{"compound": "precursor complex in the gas-phase ligand metathesis of MoI4 with SiH(CH3)3 giving MoHI3 and SiI(CH3)3", "system": "2S+1 = 3", "method": "ωB97X-D3(BJ)", "entropy relative to the separated reactants at 298 K and 1 bar [J/(mol K)]": -156.0, "length of the additional Mo-Si bond between the two reactants [Å]": 3.37, "Mayer bond order of the additional Mo–Si bond between the two reactants": 0.12, "net Hirshfeld charge on the first reactant moiety [e]": -0.09, "N_α − N_β on the first reactant fragment": 1.98}
{"compound": "precursor complex in the gas-phase ligand metathesis of NbI5 with SiH(CH3)3 giving NbHI4 and SiI(CH3)3", "system": "singlet spin state", "method": "ωB97X-D3(BJ)", "entropy relative to the separated reactants at 298 K and 1 bar [J/(mol K)]": -167.4, "length of the additional Nb-Si bond between the two reactants [Å]": 3.48, "Mayer bond order of the additional Nb–Si bond between the two reactants": 0.14, "net Hirshfeld charge on the first reactant moiety [e]": -0.07}
{"compound": "product complex of the gas-phase abstraction MoH2Cp2 + F → MoHCp2 + HF", "system": "total electron spin 1/2", "method": "ωB97X-D3(BJ)", "entropy relative to the separated reactants at 298 K and 1 bar [J/(mol K)]": -96.1, "net Hirshfeld charge on the first reactant moiety [e]": 0.26, "N_α − N_β on the first reactant fragment": 1.00}
{"compound": "pre-reaction complex of the gas-phase protolysis Sn(CH3)(OH)3 + H2O → Sn(OH)4 + CH4", "system": "singlet spin state", "method": "ωB97X-D3(BJ)", "entropy relative to the separated reactants at 298 K and 1 bar [J/(mol K)]": -146.1, "net Hirshfeld charge on the first reactant moiety [e]": -0.12}
{"compound": "pre-reaction complex of the gas-phase protonolysis AlH(CH3)2 + (CH3)2NNH2 → AlH(CH3N(CH3)NH)(CH3) + CH4", "system": "singlet spin state", "method": "ωB97X-D3(BJ)", "entropy relative to the separated reactants at 298 K and 1 bar [J/(mol K)]": -183.9, "net Hirshfeld charge on the first reactant moiety [e]": -0.33}
{"compound": "precursor complex in the gas-phase ligand metathesis of Al(CH3)2Cl with SiCl(CH3)3 giving Al(CH3)Cl2 and Si(CH3)4", "system": "singlet spin state", "method": "ωB97X-D3(BJ)", "entropy relative to the separated reactants at 298 K and 1 bar [J/(mol K)]": -162.2, "net Hirshfeld charge on the first reactant moiety [e]": -0.24}
{"compound": "pre-reaction complex of Co(acac)2 with CH₃CH(CH₃)OH in the gas-phase protolysis giving Co(CH₃CH(CH₃)O)(acac) and Hacac", "system": "quartet; Hacac: acetylacetone (enol), acac: acetylacetonate", "method": "ωB97X-D3(BJ)", "entropy relative to the separated reactants at 298 K and 1 bar [J/(mol K)]": -168.6, "net Hirshfeld charge on the first reactant moiety [e]": -0.15, "N_α − N_β on the first reactant fragment": 2.96}
{"compound": "intermediate of the gas-phase ligand exchange Rh(EtCp)(cod) + Al(CH3)3 → Rh(CH3)(cod) + Al(EtCp)(CH3)2", "system": "singlet, with both the old and the new bonds; cod: 1,5-cyclooctadiene", "method": "ωB97X-D3(BJ)", "entropy relative to the separated reactants at 298 K and 1 bar [J/(mol K)]": -201.1, "length of the additional Rh-Al bond between the two reactants [Å]": 2.66, "Mayer bond order of the additional Rh–Al bond between the two reactants": 0.23, "net Hirshfeld charge on the first reactant moiety [e]": 0.20}
{"compound": "reactant complex of the gas-phase protolysis MoCp2Cl2 + HI → MoCp2ClI + HCl", "system": "singlet spin state", "method": "ωB97X-D3(BJ)", "entropy relative to the separated reactants at 298 K and 1 bar [J/(mol K)]": -148.6, "net Hirshfeld charge on the first reactant moiety [e]": 0.09}
{"compound": "product complex of the gas-phase silylation Ni(dmap)2 + Si2H6 → Ni(SiH3)(dmap) + SiH3OCH(CH2N(CH3)2)(CH3)", "system": "singlet; dmap: 1-dimethylamino-2-propoxide", "method": "ωB97X-D3(BJ) (ωB97X-V for some structures)", "remark": "spin-contaminated", "entropy relative to the separated reactants at 298 K and 1 bar [J/(mol K)]": -184.4}
{"compound": "reactant complex of the gas-phase abstraction Ru(MeCp)2 + NH2 → Ru(cyclo[C(CH2)CHCHCHCH])(MeCp) + NH3", "system": "total electron spin 1/2", "method": "ωB97X-D3(BJ)", "entropy relative to the separated reactants at 298 K and 1 bar [J/(mol K)]": -100.2, "net Hirshfeld charge on the first reactant moiety [e]": 0.02, "N_α − N_β on the first reactant fragment": 0.01}
{"compound": "reactant complex of the gas-phase abstraction Ru(Me-amd)2(CO)2 + CH3 → Ru(CH3NC(CH3)NCH2)(Me-amd)(CO)2 + CH4", "system": "doublet; Me-amd: N,N'-dimethylacetamidinate", "method": "ωB97X-D3(BJ)", "entropy relative to the separated reactants at 298 K and 1 bar [J/(mol K)]": -97.4, "net Hirshfeld charge on the first reactant moiety [e]": 0.00, "N_α − N_β on the first reactant fragment": 0.03}